First-principles data

ωB97X-D3(BJ) run on product complex of the gas-phase ligand exchange MoH2Cp2 + TiCl4 → MoHCp2Cl + TiHCl3, singlet spin state finished: Ti-H bond distance (bond that forms during the reaction) = 1.64 Å, Mayer bond index of the Ti-H bond that the reaction creates = 0.92